First-principles data

potassium actinium neptunium oxide (K₂AcNp₃O₁₂) (R3̄m) by r²SCAN => computed band gap with SOC 0.00 eV
AgSbSe₂ (I4₁/amd) by HSE06 => computed band gap with SOC 0.00 eV; vs experimental value: AgSbSe2 (Fm-3m): band gap 0.58 eV (298 K)
La3Pt5Al6 (Pmmn) by r²SCAN => computed band gap with SOC 0.00 eV
intermetallic Sc₅MgBi₃ (P6₃/mcm) by r²SCAN => computed band gap with SOC 0.00 eV
scandium bismuth antimonide (Sc₂BiSb) (P6₃/mmc) by r2SCAN+rVV10 => computed band gap with SOC 0.00 eV
LaBi2 (Cmmm) by r2SCAN+rVV10 => computed band gap with SOC 0.00 eV
sodium yttrium scandium oxide (Na₄Y₃ScO₈) (R3̄m) by HSE06 => computed band gap with SOC 5.85 eV
intermetallic Ta₂VRu (P4/mmm) by r²SCAN => computed band gap with SOC 0.00 eV
Sc3Au11 (Immm) by r²SCAN => computed band gap with SOC 0.00 eV
intermetallic Sr₂Ir₃AuSn₄ (P4̄m2) by r²SCAN => computed band gap with SOC 0.00 eV
platinum gallium silicide (PtGaSi) (P4/nmm) by r²SCAN => computed band gap with SOC 0.00 eV
intermetallic Hf₂MoPt (P4/mmm) by r²SCAN => computed band gap with SOC 0.00 eV